Computed values

Task: estimate the LAK on r2SCAN geometries result for a Zn atom (bonded to 4 O; 2.53 Å from the defect) at an O vacancy (charge +2; the missing O was bonded to 1 In and 3 Zn; nearest metals Zn at 1.7 Å, Zn at 1.9 Å, Zn at 2.5 Å, In at 2.7 Å and Zn at 3.3 Å) in amorphous In-Zn oxide (In:Zn = 1:5) (remark: such values missed their lab check; a learned potential made the glass; includes a lasting rearrangement of the glass).
Answer: quadrupole coupling C_Q of ⁶⁷Zn 13.7 MHz

Task: estimate the PBEsol on HSE06+D3(BJ) geometries result for an O vacancy (charge 0; 3.2 Å into the amorphous HfO2 from the interface; nearest its centre are Hf at 1.9 Å, Hf at 1.9 Å and Hf at 2.4 Å) in a stack of single-layer WS2 with an amorphous HfO2 overlayer (remark: atoms' shifts narrowly missed their lab check; one small model of the interface).
Answer: initial-state Hf 4f binding-energy shift caused by the defect (one atom 3.5 Å from the defect's centre) 0.04 eV and initial-state O 1s binding-energy shift caused by the defect (one atom 3.6 Å from the defect's centre) 0.02 eV

Task: estimate the rev-vdW-DF2 result for CH3OH* dissociation into CH3* and OH* on Ru(0001) with 2.9 preadsorbed CH2CHCH2 per nm² (lateral cell area: 1.02 nm²) (remark: not checked against measurements).
Answer: reaction energy (each species adsorbed separately) -0.93 eV

Task: estimate the r2SCAN+rVV10 result for the reaction Si-O + NH3 → Si-NH2 + H-O of one molecule with one Si-O bond in amorphous HfSiO4 (at one 1.62 Å bond picked as typical, with the attacked Si bonded to 4 O, and the leaving O to 2 Si at an angle of 133° to the bond) (remark: a learned potential made the glass; other bonds change too).
Answer: zero-point correction to the energy of the molecule beside the bond before it reacts (relative to the free gas and the empty glass) 0.13 eV

Q: What does r2SCAN-D4//ωB97X-D3(BJ) give for the exit-channel complex of the protolysis RuHCl3(g) + H2(g) → RuH2Cl2(g) + HCl(g) (total electron spin 0) (remark: not checked against measurements; a ground state's spin is unsure)?
A: The enthalpy at 298 K relative to the separated reactants is 46.8 kJ/mol.

Q: What does r2SCAN on r2SCAN+rVV10 geometries give for a surface O atom (bonded to 2 H and Al; donating an H bond to Cl, donating an H bond to O; level with the adsorbate-free surface's top heavy atom) beside intact adsorbed BCl3 on AlN(10-10) with one OH on each surface Al atom and one H on each surface N atom (adsorbed at a surface density of 1.08 × 10¹⁴ per cm²) (remark: the surface is metastable, as it has a lower form; a bond of the surface opens)?
A: The Bader charge of O (ground state) is -1.47 e and the Bader charge of O (with the core hole, counting its charge) is -0.89 e.

Q: What does harmonic transition-state theory on RPBE//rev-vdW-DF2 give for the reaction Al(CH3CH(CH2)CH3)2(iPr-amd)* → Al(CH3CH(CH2)CH3)2* + iPr-amd* on Al-terminated NiAl(100) (iPr-amd: N,N'-diisopropylacetamidinate)?
A: The log10 of the backward rate constant in s⁻¹ (300 °C, per site at unit coverages) is -7.0 and the log10 of the reaction probability per collision from the gas (300 °C) is -19.0.

Task: estimate the LAK on r2SCAN geometries result for an O atom (bonded to 2 In and 1 Ga at 1.86 to 2.09 Å) in amorphous multicomponent oxide with In, Ga and Zn cations in a mole ratio of 3:2:1 (pristine, quenched model 6) (remark: such values missed their lab check; a learned potential made the glass).
Answer: quadrupole coupling C_Q of ¹⁷O 4.36 MHz

Q: What does harmonic transition-state theory on rev-vdW-DF2 give for CF2O* → CF2* + O* on Ir(100) (remark: this method missed its lab check on barriers)?
A: The log10 of the forward rate constant in s⁻¹ (200 °C) is 7.2, the log10 of the forward rate constant in s⁻¹ (300 °C) is 8.1, the log10 of the forward rate constant in s⁻¹ (400 °C) is 8.8, the log10 of the backward rate constant in s⁻¹ (300 °C, per site at unit coverages) is 5.7 and the log10 of the reaction probability per collision from the gas (300 °C) is -3.3.

Q: What does r2SCAN+rVV10 give for the reaction Ta(NMe2)5 → Ta(NMe2)4* + NMe2* (dissociative adsorption) on clean w-ZnO(10-10) (lateral cell area of 1.34 nm²) (remark: not checked against measurements; a structure isn't fully relaxed; charge probably enters the slab's conduction band, so it's sensitive to the k-mesh and method)?
A: The reaction energy (from the separated reactants to the product, at the best site found) is -3.05 eV.

Q: What does HISS give for interstitial O in amorphous In-Ga-O with an In/Ga atomic ratio of 1/1 (site whose q = 0 relaxed structure is a peroxide, cation distances 2.00 Å (Ga) and 2.16 Å (In) for one O, 2.22, 2.34 and 2.53 Å (all In) for the other) (remark: a learned potential made the glass; not checked against measurements, and a related check on crystals missed; a single hole may be bound too weakly; one site in one model; includes a lasting rearrangement of the glass)?
A: The transition level below conduction band (-1/-2) is 2.43 eV and the transition level above valence band (-1/-2) is 1.29 eV.

Task: estimate the r2SCAN+rVV10//rev-vdW-DF2 result for CH3CHI* → CH2CHI* + H* on Pt(111) (remark: the same calculation in rev-vdW-DF2 missed its lab check).
Answer: activation barrier from the adsorbed reactant 0.94 eV

Q: What does binary-encounter-Bethe (BEB) theory on G0W0 levels//ωB97X-D3(BJ) give for gaseous Mo(cod)(CO)2 (name: dicarbonyl(1,5-cyclooctadiene)molybdenum) (remark: not checked against measurements)?
A: The total electron-impact ionization cross section at 8 eV is 0.544 Å², the total electron-impact ionization cross section at 10 eV is 1.98 Å², the total electron-impact ionization cross section at 12 eV is 3.78 Å², the total electron-impact ionization cross section at 15 eV is 7.45 Å², the total electron-impact ionization cross section at 20 eV is 14.9 Å² and the total electron-impact ionization cross section at 30 eV is 25.3 Å².

Q: What does r2SCAN+rVV10 give for a shorted capacitor of tetragonal (P4mm) KNbO3 (001) between Pt(001) electrodes (16 cation planes thick, ending in NbO2 below and KO above, fcc Pt strained to fit the film, abrupt single-domain model, polarized toward the top interface, reached by spontaneous reversal from the opposite polarity, planes counted from the interface that the polarization points away from) (remark: not checked against measurements)?
A: The density of states at the Fermi level in cation plane 13 is 0.0038 per eV per cation, the density of states at the Fermi level in cation plane 14 is 9.7e-05 per eV per cation, the density of states at the Fermi level in cation plane 15 is 0.047 per eV per cation and the density of states at the Fermi level in cation plane 16 is 0.019 per eV per cation.

Q: What does rev-vdW-DF2 with HSE06 band edges give for gold on the aluminum site (Au_Al) in ordered Ga0.875Al0.125As in F-43m (ordered compound, μi set to the pure elements) (remark: not checked against measurements)?
A: The formation energy with Fermi level in mid gap is 2.32 eV and the most stable charge with Fermi level in mid gap is -1 e.

Q: What does r2SCAN+rVV10 give for layered hexagonal GaN co-doped with 8.33 cat% Zn and 8.33 cat% Hf, held flat (pinned to the wurtzite polymorph's (0001) surface mesh, biaxial in-plane strain of 0%, cation disorder from a single Ga40Zn4Hf4N48 SQS)?
A: The effective coordination number of N is 3.1 and the mean bond length of N is 1.873 Å.

Q: What does hybrid DFT (HSE06) give for O_i point defect near the interface of a-Al2O3 on a-In3GaZn2O8 (1.3 Å from interface 1 in a-Al2O3, bonded to 2 O for q = +2 and to 3 Al for q = -2) (remark: one site in one model)?
A: The net spin moment (charge state 0) is 0.00 μB, the length of the O atom's shortest bond, to O (charge state 0) is 1.490 Å and the intrinsic atomic orbital (IAO) charge of the O atom (charge state 0) is -0.46 e.

Task: estimate the r2SCAN+rVV10//rev-vdW-DF2 result for the reaction Ni(iPr-amd)* → Ni(CH3CH(CH3)NC(CH3)NC(CH3)CH3)* + H* on Al-terminated Ni2Al3(10-11) (iPr-amd: N,N'-diisopropylacetamidinate) (remark: the same calculation in rev-vdW-DF2 missed its lab check; the barrier may be too low, as DFT didn't follow the whole path).
Answer: activation barrier from the adsorbed reactant 1.71 eV

Q: What does HSE06 on r2SCAN geometries give for an O atom (bonded to 1 In, 2 Ga and 1 Zn; 2.49 Å from the defect) at an O vacancy with one H 2.3 Å away (charge -1; as H on metal; the missing O was bonded to 3 In and 1 Ga; the metals nearest to the vacant site are Ga at 1.8 Å, In at 2.1 Å, In at 2.3 Å, In at 2.7 Å and Zn at 3.0 Å) in amorphous multicomponent oxide with In, Ga and Zn cations in a mole ratio of 3:1:2 (remark: such values missed their lab check; a learned potential made the glass; the structure isn't a minimum in HSE06; it may ionize in a larger cell; metals trap two of the electrons, and in HSE06 such forms are almost never as stable as charge +1)?
A: The quadrupole coupling C_Q of ¹⁷O is -4.01 MHz.

Task: estimate the DFT (r2SCAN) result for cleavage through a sheet of Sb on Rh sites in the (111) plane of Rh in Fm-3m (4.0 Sb per nm² or 1 per 4 primitive cells of the plane, neutral cell, cut between atomic planes 2.19 Å apart) (remark: not checked against measurements).
Answer: change in the rigid work of separation per Sb atom (from the pure crystal's) -1.39 eV, peak traction (in rigid separation) 28.1 GPa and relative change in the peak traction (from the pure crystal's) -18.6 %

Q: What does ωB97M-V/SMD//B3LYP-D4 with 12 explicit outer waters give for the binding of the C2H4NO2⁻ anion to [Y(C2H4NO2)(H2O)6]²⁺ yielding [Y(C2H4NO2)2(H2O)4]⁺ + 2 H2O in water (ligand, in any protonation state: glycinate) (remark: this method missed its lab check; the method's mean absolute error on like measurements is 2.5 log units)?
A: The log10 of the binding constant at 25 °C is 5.1 and the standard Gibbs energy of reaction at 25 °C is -29.0 kJ/mol.

Task: estimate the DFT (PBEsol) result for Hf0.25Zr0.75O2:Ca (Pca2₁, 6.25% cation-site substitution, 3.12% of O sites vacant for charge balance) (fully relaxed, one Zr23Hf7Ca2O62 special quasirandom structure (SQS), single-domain, x_1 along the long axis and x_3 along P, with P referenced to fluorite) (remark: not checked against measurements).
Answer: piezoelectric constant e33 -1.15 C/m², piezoelectric constant e31 -0.88 C/m², piezoelectric constant e32 -1.57 C/m², piezoelectric constant e15 -0.15 C/m² and piezoelectric constant e24 0.65 C/m²

Task: estimate the PBEsol on HSE06 geometries result for interstitial O (charge 0; 2.4 Å into the amorphous Si3N4 from the interface; nearest its centre are O at 0.0 Å, Si at 1.6 Å and Si at 1.6 Å) in a stack of SiO2-covered Si3N4 (remark: atoms' shifts narrowly missed their lab check; one small model of the interface; atoms move off their sites).
Answer: initial-state N 1s binding-energy shift caused by the defect (one atom 3.0 Å from the defect's centre) 0.21 eV, initial-state N 1s binding-energy shift caused by the defect (one atom 3.1 Å from the defect's centre) -0.02 eV, initial-state O 1s binding-energy shift caused by the defect (one atom 3.2 Å from the defect's centre) -0.05 eV, initial-state Si 2p binding-energy shift caused by the defect (one atom 3.2 Å from the defect's centre) 0.11 eV, initial-state Si 2p binding-energy shift caused by the defect (one atom 3.3 Å from the defect's centre, the lower in value of 2 sorts there) -0.09 eV and initial-state Si 2p binding-energy shift caused by the defect (one atom 3.3 Å from the defect's centre, the higher in value of 2 sorts there) 0.08 eV

Task: estimate the PBEsol on HSE06 geometries result for a defect pair of niobium on the tin site and a missing tin atom (Nb_Sn–V_Sn) in rutile O2Sn (charge -2, spin 1/2, about C1 symmetry, nucleus: Sn with 6 O at 1.93 to 2.12 Å, 2.1 Å from the atom with the most spin).
Answer: net spin on the atom (in its Voronoi cell) -0.006 electrons

Q: What does ωB97M-V/C-PCM//B3LYP-D4 give for the aqueous cleavage of the Si-N bond of Si(OSiH3)3-NHSiH3 (a cluster model of silicon oxynitride) by OH⁻ with N(CH3)4⁺ (3 further explicit waters, etchant at 1 mol/L, its parts already together, associative path) (remark: this method missed its lab check)?
A: The Gibbs energy of the reactant complex relative to the separated reactants (25 °C) is 24.3 kJ/mol, the Gibbs energy of the first transition state relative to the separated reactants (Si-O forms, 25 °C) is 33.1 kJ/mol, the Gibbs energy of the intermediate relative to the separated reactants (adduct, 25 °C) is -13.8 kJ/mol, the Gibbs energy of the second transition state relative to the separated reactants (Si-N breaks and 2 H transfers, 25 °C) is 37.5 kJ/mol and the Gibbs energy of the product complex relative to the separated reactants (25 °C) is -44.5 kJ/mol.

Q: What does DFT (r2SCAN) give for an O atom (bonded to 2 In and 2 Ga; 3.60 Å from the defect) at an O vacancy holding two H (charge +2; as one H on metal and a hydroxyl; the missing O was bonded to 3 In and 1 Zn; nearest metals In at 2.1 Å, In at 2.3 Å, Zn at 2.3 Å, In at 2.6 Å and Ga at 3.3 Å) in amorphous In-Ga-Zn oxide (In:Ga:Zn = 4:1:1) (remark: such values missed their lab check; a learned potential made the glass)?
A: The quadrupole coupling C_Q of ¹⁷O is -3.79 MHz and the field-gradient asymmetry η is 0.73.

Q: What does DFT (r2SCAN) give for an O atom (neighbours Ga at 1.92 Å (which has 4 O), Ga at 1.94 Å (4 O), Ga at 2.02 Å (4 O), Zn at 2.05 Å (4 O); 3.96 Å from the defect) at an O vacancy (charge +2; the missing O was bonded to 2 Ga and 1 Zn; nearest metals Ga at 2.0 Å, Ga at 2.1 Å, Zn at 2.5 Å, Ga at 3.3 Å and Ga at 3.4 Å) in amorphous GaZnO_x (Ga/Zn = 1/1) (remark: not checked against measurements; a learned potential made the glass; without the cell's charged background, about 0.2 eV higher per unit of positive charge; with the core hole its sign may differ)?
A: The initial-state O 1s binding-energy shift (relative to its element's mean in the defect-free film) is 1.03 eV and the initial-state O 1s binding-energy shift (relative to the same atom without the defect) is 1.25 eV.

Task: estimate the PBEsol on HSE06 geometries result for the sulfur–vacancy pair (S_Ge–V_Ge) in diamond-cubic Ge in Fd-3m (at the measured lattice, charge +1, spin 1/2, about Cs symmetry, nucleus: Ge with 3 Ge at 2.47 to 2.54 Å, 3.52 Å from the atom with the most spin, mean of 2 alike) (remark: probably depends on the cell's size; sensitive to the k-mesh).
Answer: net spin on the atom (in its Voronoi cell) 0.044 electrons

Q: What does DFT-LDA give for HfO2:La (Pca2₁, 6.25% cation-site substitution, 1.56% of O sites vacant for charge balance) ((001) film with εxx = εyy = +2% in the film plane, one Hf30La2O63 SQS supercell, homogeneous reversal via space group Pbcm, O atoms traversing the cation planes) (remark: the same calculation in r2SCAN+rVV10 missed its lab check; real films switch at far lower fields)?
A: The intrinsic coercive field from the path's steepest slope (forward) is 16.9 MV/cm and the intrinsic coercive field from the path's steepest slope (backward) is 16.7 MV/cm.

Task: estimate the PBEsol on r2SCAN geometries result for platinum in place of an titanium atom in amorphous TiB2 (mean value over the sites sampled) (remark: not checked against measurements; a learned potential made the glass).
Answer: substitution energy (against bulk Pt and bulk Ti) 1.57 eV

Q: What does RPBE on r2SCAN geometries give for yttrium in place of an tantalum atom in amorphous Ta50Si20N30 (mean value over the sites sampled) (remark: not checked against measurements; a learned potential made the glass; sites were chosen for an easy hop of the host's atom)?
A: The binding energy to a neighbouring Ta vacancy (positive if they attract) is 0.76 eV, the barrier to hop into a neighbouring Ta vacancy is 0.65 eV and the activation energy of the vacancy hop relative to Ta's own (barrier difference less binding) is -1.72 eV.

Task: estimate the DD-r2SCAN result for Hf on In's site next to a vacancy of Ga in InGaZnO4 in P2/m (with its cations ordered, on the In site with 6 O neighbours at a mean 2.19 Å, net spin 3 μB at charge +3 and 2 μB at charge +2) (remark: the same atoms are lower as another defect; the spin is unsure; an unsure charge correction; such values missed their lab check).
Answer: emission width at 0 K (electron capture at charge +3) 0.49 eV